Bi5SbTe8Se, isolated sheet by HSE (remark: doubtful: it includes the strain energy of another functional's geometry) => mixing energy relative to isostructural Bi5SbTe9 and Bi5SbSe9 sheets 5.577 meV atom⁻¹